compound  theory  shortest interatomic distance to Ni at the top of the lowest hopping barrier [Å]  height above the topmost atom of the clean surface at the saddle point of the lowest-barrier hop [Å]  net atomic charge from Bader analysis at the saddle of the easiest hop [e]  absolute value of the Hirshfeld-projected spin moment on the adatom, easiest-hop TS [Bohr magnetons]
a single Sn adatom on Ni(111)  RPBE  2.51  2.11  0.44  0.12